At the the Wannier-Mott model (on r2SCAN's masses and permittivity) level, gamma′-GaSe (space group R-3m) shows a binding energy of the exciton by the Wannier-Mott model of 0.024 eV and a radius of the exciton by the Wannier-Mott model of 42.9 Å.
According to the Wannier-Mott model (on r2SCAN's masses and permittivity), Nd(OH)2F (space group P2_1/m) has a binding energy of the exciton by the Wannier-Mott model of 0.752 eV and a radius of the exciton by the Wannier-Mott model of 3.3 Å.
At the the Wannier-Mott model (on r2SCAN's masses and permittivity) level, bismuth niobium oxide (BiNbO4) (space group Pbcn) shows a binding energy of the exciton by the Wannier-Mott model of 0.295 eV and a radius of the exciton by the Wannier-Mott model of 4.2 Å.